DFT results

Formula, Symmetry, Method, Remark, Result
La2AlGe, Amm2, DFT (LDA), doubtful: it includes the strain energy of another functional's geometry, E_form -0.6 eV atom⁻¹
Y4Se3STe2, C2, DFT-PBEsol, -, E_form -1.8 eV atom⁻¹
SrPdBi2O6, "R3, no. 146", DFT-PBEsol, doubtful, mean clamped-ion dielectric constant 7.960; long-wavelength index of refraction (isotropic average) 2.821
Cu2CdSiS2Se2, Fmm2, PBEsol+D3, -, θD from elastic constants 269.3 K